DFT results

Q: What does HSE06-D3//r2SCAN+rVV10 give for CF₂ on hydroxylated monoclinic HfO₂(001) with 7.6 bridging OH per nm² (coverage 0.95 per nm², reacted: split into CF (on Hf and O) and F (on Hf), 1 C-F bond opened) (remark: not checked against measurements; other products may be lower)?
A: The E_ads for reactive adsorption from the gas phase (negative if exothermic) is -2.83 eV.

Task: estimate the rev-vdW-DF2//r2SCAN+rVV10 result for SiCl₄ on amorphous InGaZnO₄ with 6.9 OH/nm² (coverage 0.86 per nm², reacted: split into SiCl3 (on O) and Cl (on Ga), 1 Si-Cl bond opened) (remark: not checked against measurements; one small patch, and a learned potential made the glass; the surface is metastable, as it has a lower form; other products may be lower).
Answer: E_ads for reactive adsorption from the gas phase (negative if exothermic) -2.00 eV

Q: What does rev-vdW-DF2 give for NH₂(ads) on TiN(111) with oxygen termination (1 ML, next nitrogen sites) and an H:O ratio of 1:3 in the terminating layer, H being bound to O (coverage 1.08 per nm², reacted: NH3 (with H from the surface, unbound)) (remark: not checked against measurements; an idealized termination; other products may be lower)?
A: The E_ads for reactive adsorption from the gas phase (negative if exothermic) is -3.51 eV.

Task: estimate the ωB97M-V//r2SCAN+rVV10 result for NbCl5 adsorbed on bare α-Al2O3(0001) (coverage 0.73 per nm², reacted: split into NbCl4 (on Al and O) and Cl (on Al), 1 Nb-Cl bond opened) (remark: not checked against measurements; other products may be lower).
Answer: E_ads for reactive adsorption from the gas phase (negative if exothermic) -3.69 eV

Task: estimate the rev-vdW-DF2 result for MoO₂Cl₂ on unpassivated, bare Ir(111) (coverage 0.98 per nm², reacted: split into MoO2Cl (on Ir) and Cl (on Ir), 1 Mo-Cl bond opened) (remark: the same calculation in r2SCAN+rVV10 missed its lab check; other products may be lower).
Answer: E_ads for reactive adsorption from the gas phase (negative if exothermic) -2.15 eV

Q: What does rev-vdW-DF2//r2SCAN+rVV10 give for SiCl₂ on Si(100)-(2×1) where every dimer carries one OH on one atom and one H on the other, the OH always on the same side of the row (coverage 0.85 per nm², reacted: SiOHCl2 (with OH from the surface, on Si)) (remark: not checked against measurements; other products may be lower)?
A: The E_ads for reactive adsorption from the gas phase (negative if exothermic) is -2.32 eV.

Task: estimate the ωB97M-V//r2SCAN+rVV10 result for CH₃ on (2×1) Si₀.₅Ge₀.₅(100) with the dimer dangling bonds saturated by hydrogen, one H per dimer atom (coverage 0.82 per nm², reacted: CH4 (with H from the surface, unbound)) (remark: not checked against measurements; one random arrangement of the alloy; other products may be lower).
Answer: E_ads for reactive adsorption from the gas phase (negative if exothermic) -1.70 eV

Task: estimate the ωB97M-V//r2SCAN+rVV10 result for HfCp(NMe2)3 adsorbed on bare rutile SnO2(110) (coverage 0.78 per nm², reacted: split into HfC9H17N2 (on O) and C2H6N (on Sn), 1 Hf-N bond opened) (remark: not checked against measurements; depends on the slab's thickness; other products may be lower).
Answer: E_ads for reactive adsorption from the gas phase (negative if exothermic) -3.27 eV

Q: What does rev-vdW-DF2//r2SCAN+rVV10 give for AlMe2Cl adsorbed on bare tetragonal SrTiO3(001), TiO2-ended (coverage 0.83 per nm², reacted: split into AlCH3 (on O and Sr), CH3 (on Ti) and Cl (on Ti), 1 Al-C and 1 Al-Cl bonds opened) (remark: not checked against measurements; the real surface's reconstruction is left out; counts from the monomer, though the vapour can be largely dimers; other products may be lower)?
A: The E_ads for reactive adsorption from the gas phase (negative if exothermic) is -3.02 eV.

Task: estimate the RPBE result for Br₂ on a (2×2)-O overlayer at hcp hollows on Ru(0001), θ_O = 1/4 ML (coverage 0.99 per nm², reacted: split into 2 × Br (on Ru), 1 Br-Br bond opened) (remark: not checked against measurements).
Answer: E_ads for reactive adsorption from the gas phase (negative if exothermic) -2.82 eV

Q: What does ωB97M-V//r2SCAN+rVV10 give for HfCl₄ on AlN(0001) terminated by a 3:1 mix of OH and H₂O on the top Al atoms (coverage 1.00 per nm², reacted: split into HfCl3 (on O) and Cl (unbound), 1 Hf-Cl bond opened) (remark: not checked against measurements; the slab has an unscreened polarization field; the surface is metastable, as it has a lower form; other products may be lower)?
A: The E_ads for reactive adsorption from the gas phase (negative if exothermic) is -2.46 eV.

Task: estimate the r2SCAN+rVV10 result for adsorption system of H₂O on hydroxylated Y₂O₃(111) (bixbyite), 3.1 bridging OH nm^-2 (coverage 0.52 per nm², reacted: split into OH (on Y) and H (on O), 1 O-H bond opened) (remark: not checked against measurements; other products may be lower).
Answer: E_ads for reactive adsorption from the gas phase (negative if exothermic) -1.14 eV

Q: What does r2SCAN+rVV10 give for SiMe3F adsorbed on bare Co(0001) (coverage 1.19 per nm², reacted: split into SiC2H6F (on Co) and CH3 (on Co), 1 Si-C bond opened) (remark: this method missed its lab check; other products may be lower)?
A: The E_ads for reactive adsorption from the gas phase (negative if exothermic) is -0.91 eV.

Q: What does ωB97M-V//r2SCAN+rVV10 give for SiH3(NiPr2) adsorbed on hydroxylated wurtzite ZnO(10-10), with 3.0 terminal OH, 3.0 bridging OH and 3.0 H2O per nm² (coverage 0.75 per nm², reacted: SiC6H18N (with H from the surface, on O), 1 Si-H bond opened and 1 N-H bond formed) (remark: not checked against measurements; other products may be lower)?
A: The E_ads for reactive adsorption from the gas phase (negative if exothermic) is -0.99 eV.

Q: What does RPBE-D3//r2SCAN+rVV10 give for SO2 adsorbed on α-cristobalite SiO2(101) with 2.4 OSiMe3 and 2.4 OH per nm² (coverage 0.61 per nm², reacted: CH3SO2 (with CH3 from the surface, on Si)) (remark: not checked against measurements; one of several forms of this termination; other products may be lower)?
A: The E_ads for reactive adsorption from the gas phase (negative if exothermic) is -0.95 eV.

Q: What does vdW-DF2 give for trimethylgallium, Ga(CH3)3, on bare Mo(110) (coverage 0.89 per nm², reacted: split into GaCH3 (on Mo) and 2 × CH3 (on Mo), 2 Ga-C bonds opened) (remark: the same calculation in r2SCAN+rVV10 missed its lab check; other products may be lower)?
A: The E_ads for reactive adsorption from the gas phase (negative if exothermic) is -2.18 eV.

Task: estimate the rev-vdW-DF2//r2SCAN+rVV10 result for SiMe3F adsorbed on bare anatase TiO2(101) (coverage 0.86 per nm², reacted: split into SiC3H9 (on O) and F (on Ti), 1 Si-F bond opened) (remark: not checked against measurements; other products may be lower).
Answer: E_ads for reactive adsorption from the gas phase (negative if exothermic) -0.96 eV

Task: estimate the r2SCAN+rVV10 result for ZnEt2 adsorbed on bare β-Mo2N(001) (coverage 0.69 per nm², reacted: split into Zn (on Mo) and 2 × C2H5 (on Mo), 2 Zn-C bonds opened) (remark: this method missed its lab check; the surface is metastable, as it has a lower form; other products may be lower).
Answer: E_ads for reactive adsorption from the gas phase (negative if exothermic) -2.60 eV

Q: What does RPBE-D3//r2SCAN+rVV10 give for the Mo(C₆H₆)₂/Cu₂O(111) adsorption system with a bare substrate (coverage 0.81 per nm², reacted: split into MoC6H6O (with O from the surface, on O) and C6H6 (on Cu), 6 Mo-C bonds opened) (remark: not checked against measurements; other products may be lower)?
A: The E_ads for reactive adsorption from the gas phase (negative if exothermic) is -3.86 eV.

Q: What does vdW-DF2 give for SiH₂Cl₂ on unpassivated, bare Al(111) (coverage 0.91 per nm², reacted: split into SiH2Cl (on Al) and Cl (on Al), 1 Si-Cl bond opened) (remark: the same calculation in r2SCAN+rVV10 missed its lab check; the product may have another structure in this method; other products may be lower)?
A: The E_ads for reactive adsorption from the gas phase (negative if exothermic) is -0.90 eV.

Task: estimate the r2SCAN+rVV10 result for (3-aminopropyl)triethoxysilane adsorbed on bare RuO2(110) (coverage 0.85 per nm², reacted: split into SiC7H18NO2 (on O and Ru) and C2H5O (on Ru), 1 Si-O bond opened) (remark: this method missed its lab check; the slab's magnetism is unchecked; the slab's magnetism is probably much exaggerated; other products may be lower).
Answer: E_ads for reactive adsorption from the gas phase (negative if exothermic) -4.18 eV

Q: What does vdW-DF2 give for ZrCp(NMe2)3 adsorbed on bare Ti(0001) (coverage 0.84 per nm², reacted: split into ZrC9H15N2 (on Ti), 4 × H (on Ti) and C2H4N (on Ti), 1 Zr-N and 4 C-H bonds opened) (remark: the same calculation in r2SCAN+rVV10 missed its lab check; other products may be lower)?
A: The E_ads for reactive adsorption from the gas phase (negative if exothermic) is -7.25 eV.

Q: What does rev-vdW-DF2//r2SCAN+rVV10 give for Cl₂ on clean β-Ga₂O₃(010) (coverage 0.73 per nm², reacted: split into Cl (on O) and Cl (on Ga), 1 Cl-Cl bond opened) (remark: not checked against measurements; the surface is metastable, as it has a lower form; other products may be lower)?
A: The E_ads for reactive adsorption from the gas phase (negative if exothermic) is -1.61 eV.

Q: What does ωB97M-V//r2SCAN+rVV10 give for HBr on Ge(100)-(2×1) where every dimer carries one OH on one atom and one H on the other, the OH always on the same side of the row (coverage 0.78 per nm², reacted: split into Br (unbound) and H (on O), 1 Br-H bond opened) (remark: not checked against measurements; other products may be lower)?
A: The E_ads for reactive adsorption from the gas phase (negative if exothermic) is -0.92 eV.